Computed values

- an O vacancy with added S near the interface of amorphous SiO2 on amorphous InGaZnO4 (model 2), 6.6 Å into the amorphous InGaZnO4 from interface 1: r2SCAN (remark: one site in one model; shallow levels aren't counted) stable charge state q at EF = EV (amorphous InGaZnO4) 2 e, stable charge state at the CBM of amorphous InGaZnO4 0.00 e
- an O vacancy with added S near the interface of amorphous Al2O3 on amorphous InGaZnO4, 5.1 Å into the amorphous Al2O3 from interface 1: TASK (remark: one site in one model; shallow levels aren't counted; includes a wider rearrangement of the stack) stable charge state q at EF = EV (amorphous InGaZnO4) 4 e, stable charge state at the CBM of amorphous InGaZnO4 0.00 e